First-principles data

r2SCAN with semicore states predicts that an O atom (bonded to 1 Ga and 2 Zn at 1.84 to 1.95 Å) in amorphous InGaZnO4 of low density (5.53 g/cm³) (defect-free, quenched sample 8) (remark: such values missed their lab check; a learned potential made the glass) has a quadrupole coupling C_Q of ¹⁷O of 5.61 MHz.